Relaxed structures from a DFT study of an O vacancy near the interface of amorphous SiO2 on β-Ga2O3(-201)

They can include metastable forms and reference structures, such as a clean host or a free molecule. Learned potentials proposed many of the starting structures, and made any amorphous part.

A periodic cell (Ga120O311Si66, charge +1, net moment 1 μB), relaxed in HSE06:
497
Lattice="10.9108 10.5813 0 -10.2616 10.5813 0 0 0 27.0751" pbc="T T T"
Ga 3.049 3.576 0.062
Ga -6.473 6.846 0.301
Ga 4.027 6.74 0.373
Ga -2.272 11.172 0.38
Ga 8.364 11.203 0.365
Ga -0.213 3.011 0.642
Ga 0.01 13.494 0.64
Ga 2.079 15.369 0.697
O -0.491 11.706 0.84
O 3.835 15.763 0.841
O -0.779 1.189 0.85
O -2.519 9.389 0.922
O 8.041 9.418 0.901
O 3.548 5.106 1.047
O -4.762 7.196 0.955
O 5.749 7.185 0.964
O 1.552 3.007 1.098
O -1.268 6.459 1.105
O 1.753 13.632 1.125
O -1.317 17.109 1.058
O -8.193 10.865 1.203
O 2.377 10.928 1.22
Ga 6.366 8.845 1.29
O 0.218 8.861 1.278
O 0.487 19.475 1.266
O -7.541 8.001 1.386
O 2.94 7.979 1.408
Ga -4.2 8.862 1.359
O -3.346 12.238 1.39
O 7.24 12.196 1.396
O -6.185 13.062 1.432
O -4.292 4.5 1.511
O -5.441 10.143 1.522
O 5.116 10.111 1.512
O 4.433 12.974 1.488
O -3.959 15.072 1.543
O -1.181 14.447 1.591
O -1.535 3.793 1.652
O 1.148 16.588 1.681
Ga -10.124 10.7 2.24
Ga 4.864 14.678 2.226
Ga -1.522 8.486 2.287
Ga 0.475 10.731 2.273
Ga -4.954 11.811 2.343
Ga 5.62 11.789 2.34
Ga -2.803 13.817 2.293
Ga 7.724 13.76 2.284
Ga -1.24 19.078 2.289
Ga -4.081 6.126 2.399
Ga -7.069 9.617 2.392
Ga 3.518 9.641 2.404
Ga 2.794 12.71 2.422
Ga -5.671 14.743 2.412
Ga -3.666 16.722 2.36
Ga 1.794 18.155 2.424
Ga 1.422 7.732 2.534
Ga -7.833 12.712 2.502
Ga -0.574 16.071 2.546
Ga -1.069 5.358 2.593
O -3.343 8.013 2.99
O 7.185 8.024 2.973
O 9.521 10.091 3.25
O 0.77 1.54 3.329
O -0.4 7.266 3.347
O -8.872 9.337 3.324
O -1.034 10.063 3.264
O 1.101 12.155 3.314
O 1.714 9.408 3.377
O -6.752 11.371 3.431
O 3.292 14.289 3.403
O 5.352 16.271 3.425
O -0.231 17.899 3.416
O 3.031 3.618 3.545
O -2.681 5.414 3.517
O 5.114 5.713 3.49
O 3.806 11.349 3.462
O -4.523 13.431 3.464
O 6.091 13.455 3.461
O -2.294 15.935 3.474
O 0.176 4.389 3.597
O 2.283 6.462 3.6
O -3.87 10.678 3.618
O 6.674 10.681 3.639
O -1.735 12.855 3.644
O -2.092 2.285 3.688
O -6.02 8.552 3.65
O 4.497 8.55 3.662
O 0.455 14.989 3.737
O 2.627 17.142 3.788
Ga -0.392 2.705 4.18
Ga 1.85 4.792 4.242
Ga 3.977 6.897 4.239
Ga -2.216 11.186 4.186
Ga 8.341 11.183 4.185
Ga -0.05 13.303 4.211
Ga 2.163 15.426 4.249
Ga -6.572 6.917 4.279
Ga 6.162 9.049 4.254
Ga -4.378 9.061 4.274
Ga -9.047 9.434 5.222
Ga -0.611 7.327 5.275
Ga 1.555 9.473 5.283
Ga -6.842 11.527 5.304
Ga 3.747 11.544 5.314
Ga -4.664 13.652 5.294
Ga 5.919 13.676 5.272
Ga -2.486 15.82 5.311
Ga -0.327 17.915 5.288
Ga -2.82 5.247 5.365
O -1.086 5.643 5.821
O 1.081 7.769 5.781
O -7.358 9.843 5.815
O -2.97 14.132 5.844
O 1.352 18.366 5.849
O -3.302 3.563 5.867
O 3.239 9.863 5.851
O -5.155 11.971 5.861
O 5.43 12.001 5.875
O -0.794 16.245 5.894
O -0.477 2.837 6.044
O -4.013 6.437 6.045
O 6.587 6.42 6.045
O -1.835 8.506 5.964
O 8.725 8.523 5.993
O -10.207 10.628 6.014
O 0.375 10.646 6.032
O 1.681 4.923 6.079
O -6.742 7.048 6.115
O 3.818 7.019 6.074
O -4.557 9.171 6.086
O 6.007 9.161 6.076
O -2.362 11.296 6.05
O 8.216 11.302 6.057
O -7.994 12.722 6.09
O 2.585 12.737 6.091
O -0.171 13.407 6.076
O -5.814 14.828 6.101
O 4.767 14.848 6.093
O 2.007 15.51 6.107
Ga 9.39 10.046 7.036
Ga -1.197 10.051 7.045
Ga 0.7 1.567 7.077
Ga -2.288 2.467 7.078
Ga 2.899 3.67 7.127
Ga -0.072 4.552 7.102
Ga -5.546 5.807 7.12
Ga 5.053 5.797 7.094
Ga 2.093 6.677 7.086
Ga -3.386 7.938 7.112
Ga 7.199 7.934 7.103
Ga -6.362 8.814 7.128
Ga 4.24 8.82 7.127
Ga -4.167 10.947 7.138
Ga 6.421 10.957 7.136
Ga 1.022 12.17 7.104
Ga -1.96 13.055 7.084
Ga 3.221 14.265 7.125
Ga 0.243 15.145 7.117
Ga 2.398 17.265 7.094
O -1.085 1.245 8.081
O 1.103 3.33 8.149
O -1.64 3.981 8.129
O 3.267 5.422 8.114
O 0.529 6.108 8.082
O -5.146 7.566 8.099
O 5.425 7.554 8.084
O -7.915 8.223 8.1
O 2.673 8.224 8.08
O -2.963 9.68 8.076
O 7.605 9.686 8.078
O -5.739 10.368 8.105
O 4.854 10.375 8.113
O -0.77 11.818 8.096
O 3.596 16.011 8.126
O 0.855 16.683 8.124
O -0.162 8.952 8.223
O -3.495 12.473 8.151
O 7.099 12.477 8.165
O 1.421 13.911 8.162
O -1.321 14.552 8.157
O 0.146 19.545 8.247
O -4.482 4.734 8.318
O -2.322 6.819 8.266
O -8.559 11.077 8.316
O 2.029 11.08 8.321
O -4.162 15.309 8.317
O -2.014 17.411 8.293
O -6.336 13.197 8.38
O 4.248 13.207 8.38
Ga -0.643 7.291 8.831
Ga -0.327 17.875 8.836
Ga -2.808 5.164 8.911
Ga -9.082 9.406 8.864
Ga 1.514 9.406 8.863
Ga -2.49 15.746 8.914
Ga -6.888 11.535 8.977
Ga 3.702 11.542 8.978
Ga -4.663 13.658 8.973
Ga 5.924 13.662 8.971
Ga -1.233 1.337 9.932
Ga -0.909 11.921 9.944
Ga 0.959 3.422 10.036
Ga 3.132 5.521 9.977
Ga -5.315 7.67 9.966
Ga 5.268 7.667 9.957
Ga -3.148 9.813 9.959
Ga 7.428 9.818 9.954
Ga 1.278 14.011 10.045
Ga 3.453 16.109 9.985
O -3.584 8.082 10.384
O 6.991 8.088 10.392
O -1.421 10.238 10.385
O 9.155 10.245 10.391
O -5.762 5.966 10.467
O 4.825 5.963 10.462
O 0.421 1.769 10.567
O 2.638 3.873 10.604
O 0.745 12.354 10.575
O 2.958 14.46 10.611
O -0.759 7.305 10.676
O -6.397 8.915 10.688
O 4.184 8.914 10.675
O 1.315 9.411 10.689
O -0.437 17.89 10.686
O 1.64 19.998 10.694
O -2.91 5.206 10.776
O 2.031 6.767 10.754
O -4.275 10.944 10.816
O 6.304 10.947 10.817
O -7.114 11.723 10.787
O 3.471 11.728 10.788
O -4.628 13.824 10.825
O 5.958 13.828 10.822
O -2.593 15.785 10.783
O 2.356 17.352 10.771
O -0.221 4.576 10.92
O 0.1 15.16 10.937
O -1.941 12.867 11.268
O 8.648 12.87 11.258
Ga -2.611 7.038 11.609
Ga -0.362 9.171 11.609
Ga -2.29 17.622 11.61
Ga -0.042 19.753 11.608
Ga 0.502 6.181 11.686
Ga -7.887 8.367 11.747
Ga 2.7 8.366 11.738
Ga 0.822 16.767 11.696
Ga -4.529 15.504 11.812
Ga 6.057 15.504 11.812
Ga -8.773 11.28 11.906
Ga 1.814 11.286 11.909
Ga -1.811 4.138 11.978
Ga -5.922 10.45 11.955
Ga 4.663 10.454 11.951
Ga -3.838 12.42 11.974
Ga 6.746 12.423 11.97
Ga -6.724 13.38 12.021
Ga 3.861 13.383 12.022
Ga -1.491 14.723 11.989
O -1.947 8.655 12.443
O 8.636 8.656 12.445
O -4.222 6.481 12.619
O 6.361 6.481 12.62
O 0.115 10.755 12.628
O 10.701 10.754 12.629
O -7.647 10.003 12.682
O 2.938 10.002 12.675
O 4.189 4.421 12.833
O 0.689 7.856 12.826
O -5.502 12.167 12.772
O 5.083 12.171 12.773
O 4.515 15.004 12.832
O 1.011 18.441 12.837
O 1.922 2.308 12.921
O -1.623 5.95 12.939
Ga -1.14 11.993 12.937
Ga 9.445 11.993 12.925
O 2.247 12.892 12.926
O -1.303 16.533 12.946
O 1.423 5.155 13.007
O -6.936 7.281 13.011
O 3.649 7.279 13
O 1.745 15.74 13.017
O -4.887 9.37 13.175
O 5.694 9.373 13.173
O -3.291 14.269 13.176
O 7.298 14.272 13.162
O -0.898 3.104 13.335
O -2.78 11.322 13.337
O 7.805 11.326 13.33
O -0.574 13.685 13.343
Ga -3.112 9.512 13.532
Ga 7.47 9.515 13.528
Ga 3.09 5.686 13.603
Ga 3.416 16.266 13.603
Ga 0.841 3.542 13.734
Ga -5.203 7.638 13.723
Ga 5.379 7.64 13.718
Ga 1.165 14.125 13.739
Si -2.181 6.571 14.413
Si -1.862 17.156 14.419
O -3.201 7.849 14.515
Si 0.548 7.879 14.46
O 7.378 7.853 14.513
Si 0.868 18.463 14.47
Si -3.609 3.868 14.818
Si -3.286 14.449 14.833
O 0.846 9.379 14.939
O -0.817 7.218 15.035
O -0.5 17.805 15.043
O 1.173 19.961 14.953
O 1.655 6.855 15.053
O 1.971 17.439 15.068
O -2.799 5.251 15.151
O -2.48 15.837 15.16
O 0.747 4.187 15.442
O -5.75 7.245 15.41
O 4.827 7.244 15.403
O 1.071 14.768 15.448
O -2.615 13.134 15.522
O 7.963 13.13 15.506
O -4.773 14.557 15.508
O 5.813 14.558 15.483
O -1.007 10.989 15.625
O 9.578 10.99 15.622
O 3.464 15.742 15.646
O 3.137 5.16 15.657
Si 1.497 5.495 15.951
Si 1.825 16.074 15.956
Si -10.109 10.447 16.101
Si 0.482 10.445 16.092
O 1.145 1.143 16.295
O 1.476 11.722 16.282
Si 4.175 4.103 16.422
Si -2.165 11.857 16.399
Si 8.419 11.86 16.389
O -7.033 13.383 16.442
O 3.555 13.383 16.421
Si 4.504 14.682 16.402
Si -5.728 8.032 16.775
Si 4.86 8.034 16.765
O -6.684 9.364 16.846
O 3.91 9.371 16.836
O -3.412 10.941 16.893
O 7.183 10.938 16.895
O 6.386 8.487 17.137
O -4.205 8.49 17.153
Si -8.15 12.586 17.299
Si 2.445 12.584 17.284
O 0.923 5.938 17.365
O 0.516 9.558 17.428
O 1.272 16.5 17.383
O 0.819 20.148 17.443
O -1.696 1.758 17.697
O -1.369 12.307 17.719
O 4.484 4.59 17.941
O 4.827 15.161 17.918
O -6.325 7.141 18.009
O 4.264 7.151 18.005
Si -3.845 9.807 18.005
Si 6.75 9.796 17.998
O -2.512 4.169 18.216
O -7.246 11.634 18.209
O 3.357 11.638 18.193
O -2.192 14.71 18.205
O 1.286 2.944 18.332
Si -6.786 10.109 18.292
Si 3.814 10.114 18.283
O 1.616 13.518 18.32
O -1.447 6.435 18.741
O -1.111 16.973 18.734
Si -5.716 5.9 18.824
Si 4.873 5.917 18.83
Si 0.173 6.277 18.76
O -5.234 10.139 18.827
O 5.364 10.131 18.822
O -3.787 16.707 18.84
Si 0.51 16.834 18.773
Si -2.154 2.744 18.868
O -4.119 6.135 18.87
Si 1.001 9.212 18.93
Si -1.82 13.301 18.888
Si 1.307 19.785 18.94
O 7.989 9.524 19.015
O -2.601 9.554 19.021
O -8.017 9.448 19.141
O 2.586 9.457 19.138
Si -2.367 16.03 19.125
Si -2.688 5.479 19.151
O 0.765 7.663 19.283
O 1.075 18.234 19.289
O -3.181 12.756 19.59
O 7.397 12.781 19.563
Si 0.608 3.449 19.723
O 0.548 5.061 19.735
Si 0.962 14.011 19.726
O -0.033 10.099 19.822
O 0.898 15.625 19.755
O 0.274 20.661 19.847
O -0.885 2.841 19.853
O -0.538 13.415 19.862
O 4.306 5.912 20.349
Si -1.577 9.8 20.258
Si 8.986 9.784 20.272
O 4.606 16.432 20.331
O -2.672 4.989 20.694
O -2.372 15.528 20.661
O 1.781 13.591 21.033
O 1.373 3.054 21.063
O -2.133 11.024 21.133
O 8.397 11.014 21.117
Si -3.312 12.109 21.078
Si 7.26 12.141 21.051
O -1.473 8.545 21.276
O -4.749 11.408 21.319
O 5.786 11.514 21.255
O -1.183 19.123 21.31
O -7.264 10.239 21.722
O 3.318 10.276 21.732
Si 4.706 16.135 21.938
Si 4.381 5.58 21.953
Si -2.979 14.911 22.032
Si -3.282 4.342 22.055
O -6.723 12.855 22.091
O -2.957 13.295 22.109
O 7.659 13.306 22.09
Si -6.134 11.374 22.153
Si 4.479 11.365 22.189
O -4.538 15.295 22.172
O 6.061 15.288 22.174
Si 2.341 3.312 22.318
O 3.027 4.77 22.332
O 3.843 12.822 22.341
Si 2.646 13.882 22.362
O 3.354 15.332 22.353
O 0.901 8.781 22.51
O 1.189 19.341 22.537
Si -0.741 8.622 22.723
Si -8.437 9.747 22.797
Si 2.17 9.768 22.815
Si -0.459 19.212 22.763
O -6.096 6.846 22.913
O 4.483 6.832 22.985
O -2.334 4.882 23.242
O -9.085 11.144 23.248
O -2.02 15.482 23.186
O 1.516 11.145 23.317
O -1.222 7.289 23.499
O -1.306 9.934 23.503
O 9.266 9.975 23.508
O -0.979 17.908 23.576
O 1.51 3.052 23.711
O 4.996 10.941 23.658
O -5.783 11.125 23.713
O 1.706 13.671 23.697
O -7.554 9.173 24.018
O 3.06 9.174 24.022
Si -2.308 6.242 24.12
Si -2.024 16.783 24.14
O -3.841 6.68 24.184
O 6.702 6.617 24.284
Si -5.358 7.185 24.345
Si 0.925 1.684 24.355
Si 1.205 12.288 24.385
Si 5.173 7.091 24.464
O -5.071 8.774 24.578
Si -6.213 9.88 24.625
O -0.651 1.585 24.696
Si 4.398 9.849 24.668
O -0.364 12.108 24.748
O 5.438 8.659 24.843
Si -1.261 10.732 24.9
Si 9.318 10.829 24.874
O -1.885 5.998 25.643
O -6.25 6.69 25.584
O -1.574 16.347 25.613
O 4.262 6.503 25.651
O -2.582 11.21 25.667
O 8.014 11.325 25.653
O -8.592 11.925 25.779
O 1.944 12.039 25.824
O -0.651 9.596 25.919
O 9.922 9.733 25.931
O -6.52 10.404 26.13
O 4.056 10.552 26.09
O -8.8 9.296 26.32
O 1.821 9.394 26.331
O 0.496 17.804 26.298
O 0.398 7.148 26.356
O 0.008 4.52 26.666
Si -0.689 5.955 26.701
Si 0.429 8.717 26.688
Si -8.028 10.667 26.652
Si 2.566 10.788 26.656
O 0.436 15.214 26.718
Si 0.658 19.344 26.691
Si -0.509 16.606 26.771

A periodic cell (Ga120O311Si66), relaxed in HSE06:
497
Lattice="10.9108 10.5813 0 -10.2616 10.5813 0 0 0 27.0751" pbc="T T T"
Ga 4.192 6.783 0.275
Ga -6.51 6.855 0.317
Ga -2.255 11.164 0.378
Ga 8.341 11.222 0.384
Ga -0.279 2.978 0.734
Ga -0.002 13.461 0.675
Ga 2.063 15.359 0.694
O 3.814 15.765 0.846
O -0.789 1.191 0.865
O 3.544 5.175 0.896
O -4.792 7.193 0.932
O 5.893 7.179 0.899
O -2.535 9.383 0.91
O 8.063 9.443 0.917
O -0.478 11.68 0.853
Ga 1.689 5.055 0.994
O -1.466 6.547 1.094
O 1.746 13.621 1.119
O -1.288 17.127 1.054
O 0.176 8.886 1.24
O 2.401 10.919 1.21
O -8.205 10.967 1.224
O 1.436 3.224 1.252
O 3.134 8.008 1.315
Ga 6.395 8.857 1.328
O 0.503 19.507 1.279
O -7.569 8.023 1.4
Ga -4.21 8.851 1.353
O -3.319 12.207 1.41
O 7.251 12.237 1.42
O -4.332 4.507 1.498
O -5.459 10.118 1.535
O 5.141 10.114 1.538
O -6.139 12.972 1.499
O 4.43 12.967 1.489
O -3.944 15.058 1.478
O -1.57 3.891 1.613
O -1.19 14.442 1.592
O 1.152 16.577 1.7
Ga 1.585 7.312 2.183
Ga -5.689 14.686 2.209
Ga 4.841 14.676 2.223
Ga -1.518 8.448 2.271
Ga 0.516 10.612 2.295
Ga -10.104 10.703 2.288
Ga -4.945 11.8 2.346
Ga 5.624 11.794 2.35
Ga -2.817 13.798 2.301
Ga 7.712 13.821 2.323
Ga -3.654 16.692 2.337
Ga -1.225 19.088 2.299
Ga -4.105 6.131 2.391
Ga -7.07 9.63 2.434
Ga 3.518 9.591 2.415
Ga -7.778 12.727 2.42
Ga 2.788 12.673 2.409
Ga 1.784 18.15 2.444
Ga -0.57 16.057 2.537
Ga -1.075 5.449 2.639
O -3.398 7.989 2.984
O 7.213 8.035 2.985
O 0.789 1.565 3.322
O -8.88 9.34 3.342
O 1.729 9.285 3.28
O -1.041 10.02 3.276
O 9.533 10.099 3.272
O 1.109 12.1 3.304
O 5.106 5.69 3.398
O -0.597 7.199 3.406
O 3.278 14.268 3.397
O 5.326 16.268 3.42
O -0.215 17.901 3.42
O 3.02 3.679 3.465
O -2.741 5.309 3.513
O -6.783 11.337 3.469
O 3.809 11.33 3.463
O -4.461 13.446 3.461
O 6.085 13.459 3.475
O -2.288 15.936 3.463
O -3.884 10.664 3.631
O -1.723 12.836 3.65
O -2.061 2.31 3.674
O 0.158 4.423 3.654
O 2.331 6.512 3.739
O -6.054 8.545 3.685
O 4.545 8.538 3.677
O 6.693 10.701 3.652
O 0.449 14.961 3.735
O 2.609 17.133 3.808
Ga -0.36 2.721 4.195
Ga -2.215 11.164 4.165
Ga 8.356 11.214 4.184
Ga -0.034 13.26 4.193
Ga 2.154 15.407 4.243
Ga 1.868 4.814 4.268
Ga -6.588 6.902 4.293
Ga 4.05 6.874 4.255
Ga -4.397 9.044 4.272
Ga 6.194 9.063 4.261
Ga -9.045 9.429 5.239
Ga 1.55 9.393 5.166
Ga -0.648 7.3 5.278
Ga -6.846 11.519 5.313
Ga 3.732 11.503 5.307
Ga -4.662 13.658 5.265
Ga 5.901 13.653 5.283
Ga -2.481 15.808 5.3
Ga -0.323 17.905 5.29
Ga -2.841 5.216 5.365
O 1.033 7.749 5.823
O 3.21 9.823 5.834
O -3.322 3.536 5.89
O -1.125 5.622 5.873
O -7.369 9.841 5.854
O -5.16 11.983 5.872
O 5.411 11.978 5.884
O -2.97 14.131 5.857
O -0.792 16.233 5.893
O 1.349 18.363 5.867
O 6.588 6.409 6.035
O -1.857 8.486 5.997
O 8.729 8.51 6.003
O -10.207 10.622 6.028
O 0.395 10.589 5.997
O -2.36 11.279 6.042
O -0.482 2.825 6.064
O 1.676 4.907 6.107
O -4.024 6.416 6.058
O -6.75 7.033 6.13
O 3.844 7.014 6.096
O -4.57 9.159 6.09
O 6.017 9.161 6.084
O 8.219 11.299 6.06
O -7.996 12.719 6.103
O 2.587 12.713 6.09
O -0.161 13.38 6.066
O -5.814 14.824 6.098
O 4.758 14.831 6.104
O 2.004 15.494 6.106
Ga -1.184 10.024 7.014
Ga 9.388 10.038 7.037
Ga 0.699 1.563 7.086
Ga -2.295 2.45 7.088
Ga 2.902 3.664 7.13
Ga -0.084 4.539 7.119
Ga -5.552 5.79 7.125
Ga 5.055 5.787 7.098
Ga 2.079 6.666 7.081
Ga -3.393 7.927 7.117
Ga 7.198 7.922 7.102
Ga -6.361 8.805 7.138
Ga 4.226 8.796 7.11
Ga -4.164 10.938 7.125
Ga 6.411 10.936 7.134
Ga 1.024 12.12 7.065
Ga -1.954 13.033 7.063
Ga 3.211 14.244 7.126
Ga 0.249 15.122 7.107
Ga 2.398 17.252 7.098
O -1.09 1.23 8.091
O 3.268 5.41 8.119
O 0.526 6.086 8.111
O 5.438 7.547 8.088
O -5.151 7.554 8.109
O -7.915 8.208 8.117
O 2.676 8.196 8.096
O -2.975 9.673 8.079
O 7.608 9.678 8.082
O -5.736 10.363 8.115
O 4.84 10.351 8.11
O -0.759 11.793 8.075
O 3.591 15.997 8.132
O 0.854 16.666 8.126
O 1.096 3.316 8.165
O -1.648 3.952 8.162
O -0.179 8.946 8.244
O -3.482 12.457 8.155
O 7.09 12.452 8.178
O 1.426 13.896 8.157
O -1.312 14.528 8.155
O -4.494 4.719 8.334
O -2.341 6.808 8.294
O -8.565 11.074 8.332
O 2.02 11.065 8.322
O -4.161 15.301 8.322
O -2.015 17.398 8.295
O 0.141 19.539 8.259
O -6.337 13.194 8.391
O 4.24 13.191 8.388
Ga -0.652 7.278 8.828
Ga 1.508 9.386 8.848
Ga -0.326 17.863 8.829
Ga -2.817 5.146 8.918
Ga -9.083 9.398 8.864
Ga -2.482 15.727 8.901
Ga -6.887 11.528 8.977
Ga 3.693 11.523 8.971
Ga -4.654 13.643 8.962
Ga 5.917 13.642 8.974
Ga -1.237 1.336 9.934
Ga 5.269 7.665 9.95
Ga -3.156 9.815 9.947
Ga -0.905 11.911 9.917
Ga 0.952 3.419 10.041
Ga 3.129 5.517 9.973
Ga -5.317 7.667 9.969
Ga 7.427 9.815 9.951
Ga 1.28 14.002 10.031
Ga 3.452 16.103 9.985
O -3.593 8.088 10.405
O 6.989 8.088 10.4
O -1.434 10.244 10.399
O 9.148 10.248 10.406
O -5.767 5.966 10.479
O 4.82 5.964 10.466
O 0.41 1.769 10.586
O 2.629 3.874 10.614
O 0.739 12.35 10.576
O 2.954 14.456 10.618
O -0.763 7.299 10.681
O -6.399 8.913 10.694
O 4.188 8.908 10.682
O 1.315 9.404 10.683
O -0.438 17.885 10.683
O 1.638 19.996 10.698
O -2.92 5.198 10.789
O 2.032 6.758 10.766
O -4.281 10.94 10.819
O 6.302 10.94 10.822
O -7.118 11.721 10.791
O 3.469 11.72 10.786
O -4.626 13.818 10.818
O 5.951 13.819 10.83
O -2.591 15.779 10.776
O 2.357 17.347 10.775
O -0.226 4.571 10.936
O 0.104 15.154 10.931
O -1.937 12.864 11.253
O 8.641 12.867 11.267
Ga -2.61 7.035 11.61
Ga -0.363 9.166 11.6
Ga -2.287 17.615 11.602
Ga -0.043 19.75 11.607
Ga 0.498 6.179 11.688
Ga -7.89 8.366 11.746
Ga 2.698 8.362 11.734
Ga 0.819 16.761 11.69
Ga -4.524 15.499 11.797
Ga 6.06 15.5 11.812
Ga 4.661 10.446 11.949
Ga -8.776 11.276 11.909
Ga 1.814 11.278 11.901
Ga -1.815 4.136 11.988
Ga -5.924 10.448 11.954
Ga -3.84 12.418 11.967
Ga 6.742 12.415 11.974
Ga -6.725 13.373 12.014
Ga 3.861 13.375 12.017
Ga -1.487 14.715 11.975
O -1.939 8.646 12.454
O 8.641 8.646 12.452
O -4.221 6.475 12.63
O 6.366 6.47 12.623
O 0.119 10.746 12.628
O 10.7 10.748 12.638
O -7.649 10.001 12.687
O 2.936 9.996 12.676
O 4.196 4.413 12.825
O 0.689 7.855 12.829
O -5.502 12.166 12.774
O 5.08 12.163 12.777
O 4.517 14.995 12.836
O 1.011 18.438 12.833
O 1.923 2.305 12.928
O -1.625 5.947 12.947
Ga -1.138 11.989 12.902
Ga 9.443 11.989 12.92
O 2.247 12.885 12.926
O -1.299 16.527 12.94
O 1.418 5.155 13.016
O -6.937 7.28 13.011
O 3.649 7.277 13.004
O 1.741 15.737 13.018
O -4.889 9.372 13.18
O 5.694 9.368 13.176
O -3.286 14.262 13.164
O 7.297 14.269 13.176
O -0.901 3.098 13.344
O -2.776 11.323 13.33
O 7.804 11.322 13.339
O -0.575 13.679 13.335
Ga -3.111 9.513 13.523
Ga 7.47 9.51 13.524
Ga 3.094 5.676 13.58
Ga 3.415 16.261 13.587
Ga 0.839 3.538 13.735
Ga -5.204 7.638 13.72
Ga 5.381 7.633 13.713
Ga 1.163 14.119 13.733
Si -2.185 6.575 14.415
Si -1.862 17.152 14.409
O 7.379 7.848 14.515
O -3.205 7.853 14.519
Si 0.545 7.883 14.461
Si 0.867 18.462 14.464
Si -3.608 3.871 14.829
Si -3.284 14.445 14.817
O 0.848 9.382 14.944
O -0.82 7.223 15.039
O -0.499 17.798 15.038
O 1.167 19.96 14.95
O 1.65 6.864 15.061
O 1.974 17.443 15.061
O -2.802 5.257 15.161
O -2.479 15.832 15.151
O 0.746 4.188 15.444
O -5.757 7.254 15.408
O 4.832 7.255 15.404
O 1.071 14.768 15.444
O -2.619 13.132 15.516
O 7.968 13.136 15.523
O -4.774 14.551 15.485
O 5.815 14.559 15.502
O 3.139 5.16 15.636
O -1.01 10.983 15.629
O 9.576 10.988 15.633
O 3.463 15.742 15.646
Si 1.5 5.497 15.943
Si 1.824 16.078 15.946
Si -10.108 10.446 16.099
Si 0.48 10.446 16.094
O 1.144 1.144 16.296
O 1.468 11.728 16.292
Si 4.175 4.101 16.396
Si -2.166 11.859 16.393
Si 8.42 11.862 16.4
O -7.038 13.386 16.428
O 3.553 13.385 16.435
Si 4.499 14.687 16.409
Si -5.732 8.046 16.767
Si 4.858 8.046 16.763
O -6.682 9.383 16.844
O 3.907 9.382 16.84
O -3.411 10.947 16.899
O 7.176 10.95 16.904
O -4.207 8.498 17.148
O 6.381 8.501 17.147
Si -8.149 12.591 17.294
Si 2.436 12.591 17.294
O 0.944 5.931 17.369
O 0.511 9.563 17.433
O 1.27 16.516 17.371
O 0.833 20.145 17.438
O -1.37 12.323 17.709
O 9.217 12.323 17.716
O 4.492 4.589 17.912
O 4.808 15.174 17.928
O -6.332 7.158 18.003
O 4.258 7.155 17.995
Si -3.842 9.808 18.005
Si 6.743 9.81 18.009
O -2.502 4.156 18.195
O -7.238 11.647 18.207
O 3.34 11.642 18.208
O -2.169 14.741 18.184
O 1.288 2.947 18.332
Si -6.78 10.122 18.293
Si 3.805 10.118 18.289
O 1.612 13.531 18.329
O -1.444 6.429 18.712
O -1.115 17.017 18.707
Si -5.718 5.92 18.815
Si 4.877 5.914 18.801
O -4.117 6.136 18.826
Si 0.176 6.273 18.752
O -5.228 10.143 18.83
O 5.355 10.143 18.829
O -3.785 16.719 18.808
Si 0.504 16.861 18.754
Si -2.147 2.742 18.877
Si 0.994 9.211 18.933
Si -1.822 13.326 18.866
Si 1.317 19.799 18.939
O -2.6 9.54 19.018
O 7.982 9.547 19.029
Si -2.69 5.476 19.113
O -8.008 9.463 19.145
O 2.58 9.452 19.14
Si -2.36 16.06 19.103
O 0.755 7.662 19.283
O 1.082 18.249 19.288
O -3.19 12.801 19.564
O 7.397 12.794 19.573
Si 0.62 3.453 19.728
O 0.544 5.064 19.738
Si 0.942 14.037 19.724
O 0.869 15.649 19.738
O -0.04 10.093 19.83
O 0.282 20.685 19.831
O -0.875 2.846 19.861
O -0.552 13.429 19.853
O 4.314 5.884 20.317
Si -1.587 9.806 20.261
Si 8.998 9.812 20.27
O 4.623 16.485 20.33
O -2.362 15.571 20.642
O -2.69 4.986 20.653
O 1.413 3.069 21.057
O -2.153 11.049 21.099
O 8.43 11.05 21.118
Si 7.265 12.15 21.063
Si -3.312 12.154 21.053
O 1.729 13.648 21.054
O -1.496 8.571 21.306
O -4.764 11.489 21.286
O 5.814 11.478 21.286
O -1.159 19.158 21.312
O -7.258 10.307 21.728
O 3.308 10.296 21.724
Si 4.404 5.594 21.926
Si 4.71 16.184 21.938
Si -3.294 4.365 22.026
Si -2.95 14.945 22.021
O -2.92 13.328 22.084
O 7.644 13.33 22.093
Si -6.114 11.418 22.172
Si 4.457 11.406 22.164
O -6.715 12.895 22.193
O 3.862 12.886 22.18
O -4.514 15.311 22.164
O 6.055 15.32 22.164
Si 2.342 3.356 22.342
O 3.04 4.811 22.333
Si 2.659 13.928 22.338
O 3.353 15.386 22.339
O 0.87 8.812 22.541
O 1.221 19.415 22.523
Si -0.777 8.678 22.761
Si -8.41 9.811 22.819
Si 2.157 9.792 22.816
Si -0.42 19.258 22.758
O -6.078 6.884 22.926
O 4.537 6.887 22.895
O -2.335 4.942 23.181
O -1.972 15.508 23.166
O -9.042 11.2 23.308
O 1.516 11.182 23.297
O -1.325 10.027 23.488
O 9.282 10.005 23.512
O -0.882 17.925 23.549
O -1.289 7.37 23.572
O 1.466 3.127 23.711
O -5.69 11.099 23.696
O 4.877 11.088 23.689
O 1.788 13.691 23.709
O -7.522 9.211 24.021
O 3.056 9.192 24.01
Si -2.336 6.247 24.131
Si -1.953 16.823 24.106
O 6.785 6.706 24.176
O -3.869 6.663 24.268
Si 0.923 1.755 24.392
Si -5.385 7.194 24.393
Si 5.258 7.18 24.35
Si 1.246 12.318 24.386
Si 4.393 9.892 24.64
O -0.658 1.622 24.706
O -5.079 8.772 24.678
O 5.511 8.762 24.66
Si -6.189 9.915 24.654
O -0.333 12.197 24.728
Si -1.275 10.851 24.877
Si 9.329 10.851 24.89
O -1.879 5.822 25.611
O 4.373 6.608 25.553
O -6.318 6.683 25.591
O -1.535 16.419 25.594
O -2.582 11.328 25.661
O 8.02 11.341 25.665
O -8.615 12.05 25.829
O 1.996 12.025 25.805
O -0.679 9.718 25.893
O 9.937 9.745 25.928
O -6.522 10.517 26.119
O 4.073 10.482 26.112
O 0.227 7.261 26.275
O -8.783 9.407 26.344
O 1.788 9.403 26.309
O 0.554 17.843 26.321
Si -0.789 6.071 26.742
Si 0.36 8.81 26.673
Si -8.016 10.791 26.672
Si 2.58 10.766 26.659
O 0.44 15.235 26.717
Si 0.696 19.391 26.707
O 0.139 4.722 26.841
Si -0.473 16.642 26.768
